With TASK, we obtain for oxygen vacancy near the a-HfO2/a-InGa3Zn2O8 interface (mixed Ga/In coordination (2 Ga, 1 In), 2.5 Å inside a-InGa3Zn2O8 from interface 1) (remark: one site in one model; a metastable level in HSE06; not converged with the cell's size; the same calculation in HSE06 missed its lab check) a transition level above valence band of amorphous InGa3Zn2O8 (+1/0) of 1.69 eV.
With TASK, we obtain for an O vacancy near the interface of amorphous Al2O3 on amorphous InGa3Zn2O8 (0.3 Å into the amorphous InGa3Zn2O8 from interface 1, at a site bonded to 1 Al + 1 Ga + 1 Zn) (remark: one site in one model; a metastable level in HSE06; not converged with the cell's size; the same calculation in HSE06 missed its lab check) a transition level above valence band of amorphous InGa3Zn2O8 (+1/0) of 1.34 eV.